Cd2GeSiAs4 [No. 82], at 6 GPa; PBEsol (remark: without LO-TO splitting); highest zone-center phonon frequency 412 cm-1
zirconium titanium nitride (ZrTiN2) [No. 166]; LDA; density of states within about 0.2 eV of the Fermi level 0.377 states/eV per atom; mean Fermi velocity 6.931 10⁵ m/s; energy relative to the P-6m2 structure -85.55 meV/atom